optB88-vdW gives Ag substituting for Ni in Ti3NiGe2Si2 (Pm) (1 in 4) (remark: doubtful: it includes the strain energy of another functional's geometry) a substitution energy E_sub of 1.4 eV.
MS0 predicts that Hf_Ag in hcp elemental silver (1-in-36 replacement) (remark: doubtful: it includes the strain energy of another functional's geometry) has a substitution energy E_sub of 0.0 eV.
PET-OMat-S (machine-learned potential) gives Ge substituting for N (site 4 of 6) in SrMoN3 (P1) (1 in 18) a substitution energy E_sub of 4.0 eV.
r2SCAN+SOC predicts that Hg_Al (8-fold site) in Al3Rh2Nb (#123) (1-in-12 replacement) (remark: doubtful: it includes the strain energy of another functional's geometry) has a substitution energy E_sub of 3.1 eV.
PET-OMat-S (machine-learned potential) predicts that Sn_Ti (site 1 of 6) in Ti2CN (#156) (1-in-24 replacement) has a substitution energy E_sub of 6.3 eV.
PET-OMat-S (machine-learned potential) predicts that In_Pt in PtSSe (#164) (1-in-8 replacement) (remark: doubtful: it includes the strain energy of another functional's geometry) has a substitution energy E_sub of 0.3 eV.
HSE06 gives Al_Ni in NiHfP (#187) (1-in-12 replacement) a substitution energy E_sub of 2.1 eV.
HSE06 gives Si_Mn (next to 6 Al and 6 Mn) in γ2-Al8Mn5 (1-in-10 replacement) a substitution energy E_sub of -0.1 eV.
LDA gives As_Te in WSTe (#187) (1-in-8 replacement) (remark: doubtful: it includes the strain energy of another functional's geometry) a substitution energy E_sub of 0.2 eV.
MACE-MPA-0 (machine-learned potential) predicts that Ti substituting for Mn (site 2 of 4) in Mn4PAs3 (Pm) (1 in 16) has a substitution energy E_sub of -0.8 eV.
OFR2 predicts that Bi_Nb (site 1 of 2) in niobium trisulfide-I (#2) (1-in-8 replacement) (remark: doubtful: it includes the strain energy of another functional's geometry) has a substitution energy E_sub of 3.3 eV.
TM gives Se_Si in chalcopyrite cadmium silicon phosphide (1-in-8 replacement) (remark: doubtful: it includes the strain energy of another functional's geometry) a substitution energy E_sub of 3.1 eV.